compound & functional & remark & result \\
\hline
cyclo[C(CH$_2$CH$_2$)CHCHCHCHCH]* + O* → cyclo[C(CHCH$_2$)CHCHCHCHCH]* + OH* on Ru(10$\bar{1}$5) & rev-vdW-DF2 & a lower path, on which other bonds change too, may exist & C-H bond length in the transition state (breaking bond) 1.39 Å; H–O distance in the transition state, forming bond 1.39 Å; ν‡ (magnitude of the imaginary frequency, fixed slab) 1420 1/cm; Bader charge on the adsorbate in the transition state (net) -1.34 e; zero-point energy correction to the forward activation energy -0.23 eV \\
CH$_3$C(O)CHC(CH$_2$)O* dissociation to CH$_2$C(O)CHC(CH$_2$)O* + H* at the (111) surface of molybdenum & rev-vdW-DF2 & - & C-H bond length in the transition state (breaking bond) 1.51 Å; ν‡ (magnitude of the imaginary frequency, fixed slab) 986 1/cm; Bader charge on the adsorbate in the transition state (net) -1.77 e; zero-point energy correction to the forward activation energy -0.13 eV \\
CH$_3$NCH$_2$* dissociation to CH$_2$NCH$_2$* + H* at the (111) surface of iridium & rev-vdW-DF2 & - & C-H bond length in the transition state (breaking bond) 1.50 Å; ν‡ (magnitude of the imaginary frequency, fixed slab) 709 1/cm; Bader charge on the adsorbate in the transition state (net) -0.16 e; zero-point energy correction to the forward activation energy -0.16 eV \\